{"compound": "CH3C(CH2)NCHC on Ni-terminated δ-Ni2Si(100), indexed with b < a < c", "method": "optB88-vdW//rev-vdW-DF2", "remark": "the same calculation in rev-vdW-DF2 missed its lab check; the surface itself rearranges", "formation energy (against CH4(g), NH3(g) and H2(g)) [eV]": 5.51}
{"compound": "clean Cu(111)", "system": "reaction HfCp(NMe2)3 → C11H22HfN3* + H* (by C-H scission; HfCp(NMe2)3 = (cyclopentadienyl)tris(dimethylamido)hafnium) at a full inhibitor layer of benzenethiol (bound by PhSH → C6H5S* + ½ H2; 5.4 per nm²), less one molecule per cell,, surface cell area 1.48 nm²", "method": "r2SCAN+rVV10", "remark": "a surface atom is drawn up, over an unknown barrier; an unconfirmed saddle", "reacting C-H distance at the transition state [Å]": 2.17, "reacting H-Cu distance at the transition state [Å]": 1.57, "reacting C-Cu distance at the transition state [Å]": 3.53}
{"compound": "silicon dangling bond with back bonds to two oxygen atoms and one silicon atom near the interface of SiO2 with Si0.75Ge0.25(110) strained to match the silicon lattice", "system": "1.4 Å into the amorphous SiO2 from interface 1, total charge +1, reaction: Si-H + H in a bond of the channel → bare Si + H2", "method": "HISS", "remark": "one path at one site in one model; the same calculation in HSE06 missed its lab check", "energy of the initial state relative to the neutral dangling bond alone, H2 in the gas and a hole at the valence edge of Si0.75Ge0.25 [eV]": -0.82, "energy of the transition state relative to the neutral dangling bond alone, H2 in the gas and a hole at the valence edge of Si0.75Ge0.25 [eV]": 0.79, "energy of the final state relative to the neutral dangling bond alone, H2 in the gas and a hole at the valence edge of Si0.75Ge0.25 [eV]": -0.56}
{"compound": "reaction star-C4* → CCC* + C* on Co/Si-terminated CoSi(100)", "system": "star-C4: three bare carbon atoms around a fourth", "method": "harmonic transition-state theory on r2SCAN+rVV10//rev-vdW-DF2", "remark": "the same calculation in rev-vdW-DF2 missed its lab check on barriers; the slab's lower magnetic state isn't used", "log10 of the forward rate constant in s⁻¹ (200 °C)": -1.8, "log10 of the forward rate constant in s⁻¹ (300 °C)": 0.9, "log10 of the forward rate constant in s⁻¹ (400 °C)": 2.8}
{"compound": "single Cu adatom on Ni-substituted Ta(110) (Ni in 1/4 of the top layer)", "method": "transition-state theory on r2SCAN+rVV10 with PBEsol's prefactor", "remark": "not checked against measurements; the program warned about an electronic state; the slab's magnetism may be an artefact; the added element's arrangement is assumed", "rate per path of hopping in the easiest direction (25 °C) [s⁻¹]": 120, "rate per path of hopping in the easiest direction (100 °C) [s⁻¹]": 14000, "rate per path of hopping in the easiest direction (250 °C) [s⁻¹]": 3.3e+06, "rate per path of hopping in the easiest direction (400 °C) [s⁻¹]": 6.8e+07}
{"compound": "CCHCC* → CHC* + C2* on Mo(110)", "method": "rev-vdW-DF2", "remark": "this method missed its lab check", "activation barrier from the adsorbed reactant [eV]": 0.30}
{"compound": "adsorbed Ta(CH2)(CH3) on Si-terminated TaSi2(10-12)", "method": "RPBE//rev-vdW-DF2", "remark": "the same calculation in rev-vdW-DF2 missed its lab check", "formation energy (against Ta(s), CH4(g) and H2(g)) [eV]": 1.48}
{"compound": "(-111) surface of β-ZrF4", "system": "reaction Zr* + 4 F* + 4 SiCl4(g) → Zr vacancy + ZrCl4(g) + 4 SiFCl3(g) at a top Zr atom (originally bonded to 6 F), 1.80 nm² supercell", "method": "HSE06-D3(BJ)//r2SCAN+rVV10", "remark": "r2SCAN+rVV10 missed its lab check on which materials etch", "overall reaction energy per atom removed [eV]": 1.24}
{"compound": "Cd2PdSr", "space_group": "Cmcm", "system": "DFT-r2SCAN optimised structure, a0 < c0 < b0", "method": "r2SCAN + Boltzmann transport with a constant mean free path", "remark": "not checked against measurements", "transverse orbital magnetoresistance Δρ/ρ (averaged over three axes, with field times mean free path at 100 T nm) [%]": 2.8, "transverse orbital magnetoresistance Δρ/ρ (averaged over three axes, with field times mean free path at 1000 T nm) [%]": 64, "longitudinal orbital magnetoresistance Δρ/ρ (averaged over three axes, with field times mean free path at 100 T nm) [%]": 1.2, "longitudinal orbital magnetoresistance Δρ/ρ (averaged over three axes, with field times mean free path at 1000 T nm) [%]": 20}
{"compound": "aqueous Ge–H oxidation of GeF3-H with HO2⁻ as the oxidizing agent", "system": "extra explicit H2O: 3, etchant: 1 mol/L, reaction type: multistep oxidation", "method": "ωB97M-V/SMD//B3LYP-D4", "remark": "this method missed its lab check; probably too high, as this functional overestimates saddles with a long O-O bond; ωB97M-V's barriers for Ge and SiGe are far above those from measured etch rates", "Gibbs energy barrier at 25 °C (largest rise from the reactants or any minimum reached first, even off the path) [kJ/mol]": 112.8, "log10 of the Eyring rate per bond in s⁻¹ (25 °C, 1 mol/L of etchant)": -7.0, "log10 of the second-order Eyring rate constant per bond in L mol⁻¹ s⁻¹ (25 °C, dilute limit)": 6.7}
{"compound": "H3PO4-promoted hydrolytic cleavage of the Si(NH2)2-NH bond (Si–N) in cyclic Si(NH2)2NH(SiH2NH) (a cluster model for silicon nitride) in water", "system": "3 additional explicit water molecules, 1 M etchant, associative pathway, not the lowest path found", "method": "PBE0-D3(BJ)/SMD//B3LYP-D4", "remark": "this method missed its lab check; ωB97M-V's Si-N barriers are far below those from measured etch rates", "Gibbs energy barrier at 25 °C (largest rise from the reactants or any minimum reached first) [kJ/mol]": 14.3}
{"compound": "Ta((CH3)3CN)(N(CH3)2)2 adsorbed on N-terminated ε-TaN(10-11)", "method": "rev-vdW-DF2", "net Bader charge on the adsorbate [e]": -0.26, "work function change on adsorption (one adsorbate per 1.96 nm²) [eV]": -0.82, "highest harmonic wavenumber of the adsorbate [cm-1]": 3064}
{"compound": "AlMe3 adsorbed on hydroxylated hexagonal La2O3(0001), with 10.0 OH per nm²", "system": "molecularly adsorbed at 0.83 per nm²", "method": "r2SCAN+rVV10", "remark": "one of several forms of this termination; the surface is metastable, as it has a lower form; a bond of the surface opens", "shortest bond from adsorbate Al to surface O [Å]": 1.80, "largest change in Al-C bond length on adsorption [Å]": 0.084}
{"compound": "α-AsRh2", "method": "RPBE + Boltzmann transport with electron-phonon scattering", "remark": "the same calculation in r2SCAN missed its lab check on Hall coefficients for a constant mean free path", "ordinary weak-field Hall coefficient at 295 K (negative if electron-like) [×10⁻¹⁰ m³/C]": 2.87, "phonon-limited Hall mobility at 295 K [cm²/(V s)]": 57}
{"compound": "asymmetric 43.1° grain boundary (3 -15 5)/(13 -9 3) (Σ37) in CsCl-type RuAl", "method": "DFT (r2SCAN)", "radius of the largest interstitial hole, to the nearest nucleus [Å]": 2.20}
{"compound": "[Al(C3H5O3)(H2O)4]2+ cation in aqueous media", "system": "octahedral, singlet, ligand bound by 1 alcohol OH and 1 carboxyl O, protonated at coordinated alcohol O; ligand, in any protonation state: L-lactate", "method": "ωB97M-V/SMD//B3LYP-D4 with no outer waters", "Wiberg bond order from Al to the ligand's carboxyl O": 0.44, "Wiberg bond order from Al to the ligand's alcohol OH": 0.36, "lowest Wiberg bond order from Al to water": 0.36, "highest Wiberg bond order from Al to water": 0.38}
{"compound": "gas-phase dissociative ionization e⁻ + Si(NH2)(OMe)2 → Si(NH2)(OMe)⁺ + OCH3 + 2 e⁻", "method": "CCSD(T)//ωB97X-D3(BJ)", "remark": "not checked against measurements", "thermochemical threshold energy at 0 K [eV]": 11.20}
{"compound": "Ru2Y5", "space_group": "C2/c", "system": "r2SCAN-optimized geometry with lattice parameters b < c < a", "method": "LAK + Boltzmann transport with a constant mean free path", "remark": "the same calculation in r2SCAN missed its lab check", "apparent carrier density from the size of the mean Hall coefficient at 295 K [×10²² cm⁻³]": 0.967, "Hall mobility at 295 K per nm of mean free path [cm²/(V s)]": 1.94}
{"compound": "the gas-phase reaction WCp2H2 + HF → WCpH2F + CpH", "method": "transition-state theory on r2SCAN-D4//PBE0-D3(BJ)", "remark": "not checked against measurements; the barrier from the reactants' complex may be much higher", "log10 of the rate per molecule in s⁻¹ under 100 Pa of the co-reactant (200 °C)": -10.8, "log10 of the rate per molecule in s⁻¹ under 100 Pa of the co-reactant (300 °C)": -8.3, "log10 of the rate per molecule in s⁻¹ under 100 Pa of the co-reactant (400 °C)": -6.6}
{"compound": "gaseous OsBr2⁻", "system": "quartet, anion of: osmium dibromide", "method": "ωB97X-D3(BJ)", "Hirshfeld charge on the Os atom [e]": -0.25, "Hirshfeld charge on each Br atom [e]": -0.37, "Hirshfeld spin population on the Os atom": 2.69, "Hirshfeld spin population on each Br atom": 0.15}
{"compound": "a-SiO2 (4.1 OH/nm²)", "system": "reaction Ru(PhEt)(Et-chd) → Ru(PhEt)* + Et-chd (Ru(PhEt)(Et-chd) = (1-ethyl-1,4-cyclohexadiene)(ethylbenzene)ruthenium) at a full inhibitor layer of bis(dimethylamino)dimethylsilane (bound by SiMe2(NMe2)2 + H* → SiC4H12N* + C2H7N; 2.1 per nm²), less one molecule per cell,, surface cell area 1.45 nm²", "method": "HSE06-D3(BJ)//r2SCAN+rVV10", "remark": "not checked against measurements; one patch of a glass that a learned potential made; other bonds change too; the reference layer relaxed to a lower form; the slab has a lower form", "reaction energy (from the separated reactants to the adsorbed products) [eV]": 0.88, "reaction energy (from the separated reactants to the separated products) [eV]": 2.28}
{"compound": "Li2PtSb", "space_group": "F-43m", "system": "r2SCAN structure", "method": "r2SCAN + SOC + Boltzmann transport with a constant mean free path", "remark": "the same calculation in r2SCAN missed its lab check", "apparent carrier density from the size of the mean Hall coefficient at 295 K [×10²² cm⁻³]": 2.23, "Hall mobility at 295 K per nm of mean free path [cm²/(V s)]": 2.28}
{"compound": "Ge4Ir", "space_group": "P3121", "system": "r²SCAN geometry", "method": "LAK + Boltzmann transport with a constant mean free path", "remark": "not checked against measurements", "transverse orbital magnetoresistance Δρ/ρ (averaged over three axes, with field times mean free path at 100 T nm) [%]": 2.5, "transverse orbital magnetoresistance Δρ/ρ (averaged over three axes, with field times mean free path at 1000 T nm) [%]": 110, "longitudinal orbital magnetoresistance Δρ/ρ (averaged over three axes, with field times mean free path at 100 T nm) [%]": 1.3, "longitudinal orbital magnetoresistance Δρ/ρ (averaged over three axes, with field times mean free path at 1000 T nm) [%]": 40}
{"compound": "amorphous Si3N4 with 4.3 NH2 and 4.3 NH per nm²", "system": "reaction [C11H19O2]* + MoCl5 → Cl* + [C11H19O2]MoCl4 at a full inhibitor layer of 2,2,6,6-tetramethyl-3,5-heptanedione (enol) (bound by Hthd + NH2* → C11H19O2* + NH3; 1.7 per nm²), less one molecule per cell,, 1.16 nm² cell", "method": "rev-vdW-DF2//r2SCAN+rVV10", "remark": "not checked against measurements; its edge-sharing tetrahedra may be unusually reactive; its electronic state is in doubt; one patch of a glass that a learned potential made; the reference layer relaxed to a lower form; the slab has a lower form", "reaction energy (from the separated reactants to the adsorbed products) [eV]": -0.29}
{"compound": "first-order saddle point on the gas-phase potential energy surface for CH3CH2OH + SiH(NH2)3 → H2 + Si(NH2)3(OCH2CH3)", "system": "singlet path; second reactant: a molecular model of a hydride on nitride; surface modeled: silicon nitride", "method": "ωB97X-D3(BJ)", "H-O distance (breaking bond) [Å]": 1.10, "H-O Mayer bond order (breaking bond)": 0.56, "Si-H distance (breaking bond) [Å]": 1.81, "Si-H Mayer bond order (breaking bond)": 0.53, "H-H distance (forming bond) [Å]": 1.18, "H-H Mayer bond order (forming bond)": 0.37}
{"compound": "Hf(NH2)(HI)I3* on Hf/N-terminated HfN(100)", "method": "rev-vdW-DF2", "remark": "the program warned about an electronic state", "net Bader charge on the adsorbate [e]": -0.85, "work function change on adsorption (one adsorbate per 1.03 nm²) [eV]": 0.24, "highest harmonic wavenumber of the adsorbate [cm-1]": 3393}
{"compound": "initially bare Si0.5Ge0.5(100), with buckled dimers (p(2×2)), after adsorbing 3.3 HCl per nm²", "system": "1.23 nm² supercell", "method": "r2SCAN+rVV10", "remark": "one random arrangement of the alloy", "mean Bader charge before the modification (surface Ge bonded to 1 H of the added atoms) [e]": 0.03, "mean Bader charge after the modification (surface Ge bonded to 1 H of the added atoms) [e]": 0.18, "mean length of the intact back bonds to Ge, Si before the modification (surface Ge bonded to 1 H of the added atoms) [Å]": 2.488, "mean length of the intact back bonds to Ge, Si after the modification (surface Ge bonded to 1 H of the added atoms) [Å]": 2.433}
{"compound": "amorphous gallium-zinc oxide (1:5 Ga:Zn)", "system": "Ga atom (neighbours O at 1.80, 1.84, 1.89 and 1.89 Å; nearest metal Zn at 2.65 Å; 3.98 Å from the defect) at an O vacancy holding one H (charge 0; as H on metal; the missing O was bonded to 4 Zn; nearest metals Zn at 1.8 Å, Zn at 1.8 Å, Zn at 2.2 Å, Zn at 2.7 Å and Zn at 3.3 Å)", "method": "LAK on r2SCAN geometries", "remark": "a learned potential made the glass; it may ionize in a larger cell; this form is never the stable one in HSE06", "net s spin on the atom (in its PAW sphere) [electrons]": 0.005, "net p spin on the atom (in its PAW sphere) [electrons]": 0.004, "net d spin on the atom (in its PAW sphere) [electrons]": 0.000}
{"compound": "gas-phase abstraction WH2Cp2 + Cl → WHCp2 + HCl", "method": "ωB97X-D3(BJ)", "Hirshfeld charge on the W in the first product [e]": 0.20, "Cl-H distance (new bond in the second product) [Å]": 1.28, "Cl-H Mayer bond order (new bond in the second product)": 0.99, "Hirshfeld charge on the Cl in the second product [e]": -0.13}
{"compound": "amorphous indium gallium zinc oxide with an atomic ratio of In:Ga:Zn = 1:3:6", "system": "O atom (bonded to 4 Zn at 1.88 to 2.00 Å), pristine, quenched model 4", "method": "LAK on r2SCAN geometries", "remark": "such values missed their lab check; a learned potential made the glass", "quadrupole coupling C_Q of ¹⁷O [MHz]": -2.11}
{"compound": "isolated neutral Fe–Ge diatomic system", "system": "lowest-energy spin-unrestricted solution found", "method": "scalar-relativistic r2SCAN", "remark": "spin-contaminated, so the true ground state's may differ", "net number of unpaired spins (1.1 Å apart)": 0.00, "net number of unpaired spins (1.8 Å apart)": 2, "net number of unpaired spins (2 Å apart)": 2}
{"compound": "gaseous tetrakis(trifluorophosphine)nickel (Ni(PF3)4)", "system": "Ni atom (bonded to 4 P), molecule in vacuo", "method": "r2SCAN ΔSCF on r2SCAN+rVV10 geometries", "remark": "its lab check passed, but lacked some of these elements; less sure for a transition metal in a compound", "core-level Ni 2p3/2 binding-energy shift (relative to Ni bonded to 4 C in gaseous Ni(CO)4) [eV]": 0.22, "initial-state part of the Ni 2p3/2 shift (relative to Ni bonded to 4 C in gaseous Ni(CO)4) [eV]": -0.01, "final-state (screening) part of the Ni 2p3/2 shift (relative to Ni bonded to 4 C in gaseous Ni(CO)4) [eV]": 0.23}